DFT results

CF on the fully Si–H terminated Si(111) surface (coverage 0.87 per nm², reacted: CHF (with H from the surface, on Si)) was studied in r²SCAN+rVV10, where its Bader net charge of the original adsorbate equals -0.84 e, its vacuum level shift upon adsorption equals 0.04 eV and its absolute net spin population of the adsorbate from Hirshfeld analysis equals 0.75 μ_B.